First-principles data

| crystal | space group | case | method | theoretical VBM–CBM gap [eV] |
|---|---|---|---|---|
| CaBaB₄F₁₆ | C2/m | - | GGA-PBEsol | 7.74 |
| Ru₂Si(0 0 1) | C2/m | d_slab = 21.7 Å | HSE | 0.00 |